Simulation summary

With r2SCAN, we obtain for a neutral O vacancy in BaCrReO6 (space group P312) a vacancy-induced change in total magnetic moment of 0.00 μ_B.
With G0W0 from r2SCAN, we obtain for BaSn3O4 (space group P21/c) a calculated difference between the direct and fundamental G0W0 band gaps without excitonic effects of 0.07 eV.
With RPBE, we obtain for the (001) surface of MgZrAg (space group P4/nmm) a DFT-RPBE CO adsorption energy of -0.28 eV.
Calculations on MgPt2Ga2 (space group P-3m1) with r2SCAN yield a formation enthalpy of -0.7 eV per atom.
Calculations on interstitial Co in SnS2 (space group Fd-3m) with r2SCAN, against HSE06's band edges yield a depth ΔE of the deepest defect level from the closer of Ec and Ev of 0.59 eV.
Calculations on SbSi2Te4 (space group C2/m) with r2SCAN+rVV10 yield a total magnetic moment per atom of 0.0 μB per atom.
Calculations on ordered Ba0.875Sr0.125TiO3 (space group I4mm) with HSE06 yield a calculated band gap including spin-orbit coupling of 3.37 eV, a mass per unit volume of 5.90 g/cm^3 and an energy relative to competing phases of 4 meV per atom.
With r2SCAN+rVV10, we obtain for Ag2HgGeSe2S2 (space group P1) a mass per unit volume of 6.18 g/cm^3, an energy relative to competing phases of 14 meV per atom and a cohesive energy of the solid of 3.09 eV per atom.
With r2SCAN, we obtain for WPd72Si23 (space group P1) a mass per unit volume of 10.07 g/cm^3, an energy relative to competing phases of 20 meV per atom, a cohesive energy of the solid of 4.84 eV per atom and a D(EF) of 0.25 per eV per atom.
With r2SCAN+rVV10, we obtain for Mo3I8 (space group P-3m1) a formation enthalpy of -0.2 eV per atom.
Calculations on the (111) surface of MoAlGe (space group F222) with r2SCAN yield a γ_surf of 1.9 J m-2.
Calculations on La11ScIn8Ga12O48 (space group C2) with r2SCANh yield a calculated energy band gap of 4.4 eV.